Computed values

- La4In2O (space group I4/mmm), (100) surface, 7.3 Å film: GGA-PBEsol E<sub>surf</sub> 0.91 J/m2
- intermetallic RhCo<sub>2</sub> (space group P4/nmm), (101) surface, 10.0 Å thick film: HSE (remark: doubtful: it includes the strain energy of another functional's geometry) E<sub>surf</sub> 2.08 J/m2
- potassium palladium arsenide K<sub>4</sub>PdAs<sub>2</sub> (space group R-3m), (11-20) surface, 8.3 Å thick film: BLYP (remark: doubtful: it includes the strain energy of another functional's geometry) E<sub>surf</sub> 0.29 J/m2
- Ag2In (space group Cmcm), (001) surface, 9.6 Å film: PET-OMat-S (machine-learned potential) E<sub>surf</sub> 0.51 J/m2
- scandium tin oxide Sc<sub>6</sub>Sn<sub>2</sub>O (space group P-3m1), (0001) surface, 15.3 Å thick film: HSE (remark: doubtful: it includes the strain energy of another functional's geometry) E<sub>surf</sub> 1.25 J/m2
- intermetallic NbAu<sub>2</sub> (space group P6/mmm), (11-20) surface, 6.9 Å thick film: HSE (remark: doubtful: it includes the strain energy of another functional's geometry) E<sub>surf</sub> 1.90 J/m2
- intermetallic Pd<sub>5</sub>Zn (space group P-62m), (10-10) surface, 12.3 Å thick film: HSE (remark: doubtful: it includes the strain energy of another functional's geometry) E<sub>surf</sub> 1.56 J/m2
- intermetallic Sc<sub>5</sub>NiAg<sub>4</sub> (space group P4/mmm), (110) surface, 4.6 Å thick film: r²SCAN E<sub>surf</sub> 1.19 J/m2
- YScCSe (space group R3m), (11-20) surface, 7.1 Å film: PET-OMat-S (machine-learned potential) E<sub>surf</sub> 1.12 J/m2
- intermetallic V<sub>5</sub>WRu<sub>4</sub> (space group P4/mmm), (110) surface, 8.5 Å thick film: r2SCAN+SOC (remark: doubtful: it includes the strain energy of another functional's geometry) E<sub>surf</sub> 2.73 J/m2
- calcium zinc germanide CaZnGe (space group P6<sub>3</sub>/mmc), (11-20) surface, 4.2 Å thick film: SevenNet-0 (machine-learned potential) E<sub>surf</sub> 0.86 J/m2
- intermetallic RhPt<sub>4</sub> (space group I4/m), (110) surface, 13.1 Å thick film: GGA-PBEsol E<sub>surf</sub> 2.43 J/m2
- niobium nickel silicide NbNi<sub>2</sub>Si<sub>2</sub> (space group I4/mmm), (100) surface, 3.6 Å thick film: PET-OMat-S (machine-learned potential) E<sub>surf</sub> 2.18 J/m2
- intermetallic ScPdGa (space group P-6m2), (11-20) surface, 13.1 Å thick film: r2SCAN-L (remark: doubtful: it includes the strain energy of another functional's geometry) E<sub>surf</sub> 1.49 J/m2
- intermetallic TaW<sub>2</sub>Mo (space group Fm-3m), (110) surface, 9.0 Å thick film: r²SCAN E<sub>surf</sub> 3.23 J/m2
- avogadrite (KBF4) (space group Pnma), (100) surface, 8.6 Å film: GGA-PBEsol E<sub>surf</sub> 0.19 J/m2
- intermetallic TiVCrMn (space group P4mm), (110) surface, 10.2 Å thick film: SevenNet-0 (machine-learned potential) E<sub>surf</sub> 2.44 J/m2
- HNiOCl (space group R3m), (010) surface, 8.1 Å thick film: HSE (remark: doubtful: it includes the strain energy of another functional's geometry) E<sub>surf</sub> 0.35 J/m2
- MgCoB (space group P4/nmm), (100) surface, 10.5 Å film: r²SCAN E<sub>surf</sub> 2.09 J/m2
- intermetallic BaPt<sub>2</sub>Al<sub>2</sub> (space group P4/nmm), (100) surface, 11.1 Å thick film: MACE-MPA-0 (machine-learned potential) E<sub>surf</sub> 0.75 J/m2
- HgGeSe (space group Pmn2<sub>1</sub>), (110) surface, 13.3 Å thick film: LDA (remark: doubtful: it includes the strain energy of another functional's geometry) E<sub>surf</sub> 0.34 J/m2
- Eu<sub>2</sub>PI (space group R-3m), (11-20) surface, 8.5 Å thick film: SevenNet-l3i5 (machine-learned potential) E<sub>surf</sub> 0.61 J/m2
- intermetallic LiZrPtGa (space group F-43m), (110) surface, 4.4 Å thick film: WC (remark: doubtful: it includes the strain energy of another functional's geometry) E<sub>surf</sub> 1.66 J/m2
- Ta5Ru (space group P4/mmm), (110) surface, 11.3 Å film: PET-OMat-S (machine-learned potential) E<sub>surf</sub> 2.38 J/m2
- Mg2C (space group Fm-3m), (110) surface, 11.5 Å film: PBEsol+D3(BJ) (remark: doubtful: it includes the strain energy of another functional's geometry) E<sub>surf</sub> 1.89 J/m2
- lanthanum palladium silicide LaPdSi (space group I4<sub>1</sub>md), (100) surface, 8.5 Å thick film: r2SCAN+D3(BJ)-ATM E<sub>surf</sub> 1.49 J/m2
- PdPS (space group P213), (001) surface, 5.8 Å film: LDA (remark: doubtful: it includes the strain energy of another functional's geometry) E<sub>surf</sub> 0.73 J/m2
- CaYSeS (space group R3m), (11-20) surface, 9.9 Å thick film: LDA (remark: doubtful: it includes the strain energy of another functional's geometry) E<sub>surf</sub> 1.12 J/m2
- UPTe (space group I4/mmm), (100) surface, 4.0 Å film: r²SCAN (remark: doubtful: it includes the strain energy of another functional's geometry) E<sub>surf</sub> 0.61 J/m2
- barium copper chromium telluride BaCuCrTe<sub>3</sub> (space group P2<sub>1</sub>/m), (010) surface, 10.5 Å thick film: GGA-PBEsol E<sub>surf</sub> 0.58 J/m2
- niobium nickel silicide NbNiSi (space group P4/nmm), (100) surface, 7.1 Å thick film: r2SCAN+rVV10 E<sub>surf</sub> 3.15 J/m2
- Ti<sub>2</sub>InN MAX phase, (11-20) surface, 4.6 Å thick film: HSE (remark: doubtful: it includes the strain energy of another functional's geometry) E<sub>surf</sub> 1.83 J/m2